DFT results

Mo1 S1 Se1 in P-6m2, +1.8% shear strain between [1-100] and [11-20]; PBE+D3(BJ); mean nearest-neighbour distance: 2.458 angstrom; shortest Mo–X distance (X in the first shell): 2.406 angstrom; longest Mo bond length in the first coordination shell: 2.521 angstrom
4H-tin(IV) sulfide in P63mc; GW (G0W0@LDA); theoretical minimum direct energy gap: 2.218 eV [experimental value: SnS2 (CdI2 type (C6), P-3m1): smallest direct gap = 2.88 eV (direct transition, optical absorption)]